Calculated properties

When BeGeAs<sub>2</sub> in Pna2<sub>1</sub> is calculated with DFT (r2SCAN), the density is 4.86 g/cm³, the energy above competing phases is 14 meV/atom and the cohesive energy is 3.59 eV/atom. When the (1-10) surface of Co16Si7BP8 in P1 (no spin) is calculated with DFT (r2SCAN), the surface energy is 2.19 J/m². When PdCu<sub>6</sub>Au<sub>5</sub> in P4/mmm is calculated with DFT (r2SCAN), the formation energy is -0.05 eV per atom. We ran DFT (r2SCAN) on LiNb<sub>4</sub>O<sub>8</sub> in P-1 and found that its formation energy is -2.65 eV per atom. We ran DFT (r2SCAN) on KAlAs2S5 in P1 and found that its volume is 25.8 Å³ per atom. We ran hybrid DFT (HSE06) on Zn<sub>11</sub>SiTe<sub>8</sub>Se<sub>4</sub> in P1 and found that its calculated band gap is 1.58 eV. We ran DFT (r2SCAN) on La2Cu2Pb in Cmmm and found that its energy of the cheapest swap of two unlike atoms is 0.95 eV. We ran r²SCAN+rVV10 on GdNb<sub>2</sub>O<sub>6</sub> in P-1 and found that its volume is 13.6 Å³ per atom. We ran DFT (r2SCAN) on Cs<sub>3</sub>Na<sub>2</sub>Ti<sub>8</sub>O<sub>18</sub> in C2/m and found that its mean surface energy of the equilibrium shape is 0.35 J/m², its share of the equilibrium shape on its main form of face is 70 %, its flatness of the equilibrium shape is 4, its elongation of the equilibrium shape is 1.28, its sphericity of the equilibrium shape is 0.63 and its formation energy of a 5 nm particle is -2.936 eV per atom. We ran hybrid DFT (HSE06) on EuBe<sub>3</sub>O<sub>4</sub> in P-62c and found that its calculated band gap is 2.46 eV. When Mn<sub>3</sub>B<sub>4</sub> in Immm (double counting: fixed, kelvin: 600) is calculated with r²SCAN+DMFT at 600 K with a fixed double counting, paramagnetic, the paramagnet's gap by DMFT is 0.0 eV and the largest instantaneous local moment along one axis by DMFT is 2.27 μB. When Mn3B4 (Immm) is measured, the band gap is 0 eV (metallic, no gap). We ran hybrid DFT (HSE06) on MgCuSn2SiAs5 in P1 and found that its calculated least direct gap is 0.84 eV and its calculated band gap with spin-orbit coupling is 0.77 eV. We ran r²SCAN+U, scaled to measurement on Zn3In2F8 in C2/m and found that its energy of Mn²⁺'s emission from r2SCAN+U is 1.98 eV. We ran DFT (r2SCAN) on YUO<sub>4</sub> in R-3m and found that its calculated band gap is 0.73 eV. We ran DFT (r2SCAN) on the (001) surface of MgNiIr5CdB2 in P2/m and found that its surface energy is 1.98 J/m². We ran DFT (r2SCAN) on Ca7Mn16SiAs16 in Cm and found that its formation energy is -0.80 eV per atom. We ran DFT (r2SCAN) on Lu2MgHfO6 in R-3 and found that its formation energy is -3.61 eV per atom. We ran DFT (r2SCAN) on Li<sub>3</sub>OF in Pm-3m and found that its calculated band gap is 4.94 eV. When (H<sub>3</sub>O)<sub>8</sub>NiSn<sub>3</sub>(Cl<sub>2</sub>)Cl<sub>22</sub>·32H<sub>2</sub>O in P1 is calculated with hybrid DFT (HSE06), the calculated band gap is 2.85 eV. We ran DFT (r2SCAN) on GdGe39PSe32S7 in P1 and found that its volume is 24.9 Å³ per atom. When Sr<sub>2</sub>FeScO<sub>5</sub> in P2<sub>1</sub>/c is calculated with r²SCAN+U, the density is 4.64 g/cm³ and the energy above competing phases is 32 meV/atom. When PoTeO<sub>4</sub> in P2<sub>1</sub>/c is calculated with hybrid DFT (HSE06), the calculated band gap is 3.07 eV. We ran hybrid DFT (HSE06) on Ba<sub>4</sub>Al<sub>6</sub>O<sub>12</sub>(O<sub>2</sub>) in R3m and found that its calculated band gap is 4.62 eV. We ran r²SCAN+rVV10 on PtSbTe in P213 and found that its formation energy is -0.43 eV per atom.